Calculations on Ti₂VPt intermetallic (space group Ama2) with r2SCAN yield a lattice constant a of 4.965 Å, a lattice constant b of 6.964 Å, a lattice constant c of 6.963 Å, a density of 9.431 g/cm³ and a mean distance to the nearest neighbour of 2.528 Å.
Calculations on BaAg₂IrF₈ (barium silver iridium fluoride) (space group P2/m) ((100) in-plane biaxial strain of +4.5%) with r2SCAN yield a lattice constant a of 4.263 Å, a lattice constant b of 8.036 Å, a lattice constant c of 5.725 Å, a density of 5.973 g/cm³, a mean distance to the nearest neighbour of 2.176 Å and a shortest distance from F to its first shell of neighbours of 1.939 Å.
Calculations on C2Cl16Si6 (space group P-1) with r²SCAN+D3(BJ) yield a lattice constant a of 8.466 Å, a lattice constant b of 8.904 Å, a lattice constant c of 9.052 Å, a density of 2.150 g/cm³, a mean distance to the nearest neighbour of 1.989 Å and a shortest distance from Cl to its first shell of neighbours of 2.023 Å.
Calculations on K₃AuSn₄ intermetallic (space group Pmmn) (at 1 gigapascals) with HSE06 yield a lattice constant a of 6.954 Å, a lattice constant b of 12.30 Å, a lattice constant c of 6.548 Å, a density of 4.677 g/cm³, a mean distance to the nearest neighbour of 3.020 Å and a shortest distance from Sn to its first shell of neighbours of 2.785 Å.
With r²SCAN+D3(BJ), we obtain for GaSb3S3Te3 (space group Pm) a lattice constant a of 6.965 Å, a lattice constant b of 3.937 Å, a lattice constant c of 10.29 Å, a density of 5.524 g/cm³, a mean distance to the nearest neighbour of 2.689 Å and a β of the conventional cell of 103.0 °.
Calculations on Y₃PdZn₂ intermetallic (space group P4/mmm) (+1.2% strain applied along the [001] axis) with r2SCAN yield a lattice constant a of 3.533 Å, a lattice constant c of 10.70 Å, a density of 6.263 g/cm³, a mean distance to the nearest neighbour of 3.052 Å, a shortest distance from Zn to its first shell of neighbours of 3.064 Å and a longest distance from Zn to its first shell of neighbours of 3.577 Å.
Calculations on Pt3AuZn4 (space group P4/mmm) with r2SCAN yield a lattice constant a of 2.872 Å, a lattice constant c of 14.15 Å, a density of 14.86 g/cm³ and a mean distance to the nearest neighbour of 2.669 Å.
Calculations on FeCo₂Ni intermetallic (space group I4̄m2) with PBEsol yield a lattice constant a of 3.493 Å, a lattice constant c of 6.931 Å, a density of 9.129 g/cm³ and a mean distance to the nearest neighbour of 2.460 Å.